BLYP predicts that Li2MnSnSe4 (I-4) (-3% biaxial strain in the (001) plane) has a maximum site-projected spin moment of 4.186 μB.
GGA-PBEsol predicts that MoPt2Co (P4/mmm) (remark: doubtful: differences from other cells or methods may come from unequal k-meshes, smearings or other settings) has a frequency of the lowest Γ-point optical mode (negative values denote imaginary frequencies) of 93.95 1/cm.
MACE-MPA-0 (machine-learned potential) gives La2AsBi (R-3m) a second-order elastic constant C44 of 44.64 GPa, a Voigt-Reuss-Hill Poisson ratio ν_VRH of 0.241, a polycrystalline longitudinal sound velocity of 3.655 km s⁻¹, a transverse sound velocity vt of the polycrystalline aggregate of 2.135 km s⁻¹ and a θD from elastic constants of 219.6 K.
GFN1-xTB (tight binding) gives ordered AgCl0.75Br0.25 (I-42m) a hole conductivity effective mass (directional harmonic mean) of 1.483 m0, a Voigt–Reuss–Hill shear modulus of 5.42 GPa, a Young's modulus (Voigt–Reuss–Hill average) of 15.55 GPa, a second-order elastic constant C11 of 44.50 GPa and a second-order elastic constant C12 of 38.04 GPa.
HISS predicts that Y6BiO12 (R-3) (uniaxial [0001] strain of -2.4%, laterally clamped) has a theoretical E_gap of 0.00 eV.
GGA-PBEsol gives Zn5NiV4O16 (C2/m) a bulk elastic modulus of 131 GPa.
MACE-MPA-0 (machine-learned potential) gives RuZn2 (P4/mmm) (remark: without LO-TO splitting) an ω_max(Γ) of 268 1/cm.
GGA-PBEsol predicts that BaAg2HfS4 (I222) has a bulk elastic modulus of 41 GPa.